Simulation summary

P42/nmc tetragonal HfO2 containing 18.8% silicon on the metal sites, no applied stress, one SQS realization with cell contents Hf26Si6O64; DFT (LDA) (remark: the same calculation in r2SCAN+rVV10 missed its lab check; the monoclinic phase is strongly distorted; the tetragonal cell is distorted, and is tetragonal only on average); relative energy with respect to the monoclinic phase: -18.8 meV per formula unit
antipolar o-Hf0.5Zr0.5O2 (Pbca) with Ge substituted at 25% of the cation sites, no applied stress, one SQS realization with cell contents Hf12Zr12Ge8O64; DFT (LDA) (remark: not checked against measurements; the monoclinic phase is strongly distorted); relative energy with respect to the monoclinic phase: 121.3 meV per formula unit
non-polar Pbcn phase of HfO2 with 37.5% of the cations replaced by Sn, no applied stress, one SQS realization with cell contents Hf20Sn12O64; DFT-PBEsol (remark: not checked against measurements; the monoclinic phase is strongly distorted); relative energy with respect to the monoclinic phase: -6.0 meV per formula unit
antipolar orthorhombic (Pbca) ZrO2 with Si on 12.5% of the cation sites, with the dopants clustered on neighbouring sites, variable-cell relaxation to zero stress, Zr28Si4O64 supercell; DFT-PBEsol (remark: not checked against measurements; the monoclinic phase is strongly distorted); relative energy with respect to the monoclinic phase: 88.4 meV per formula unit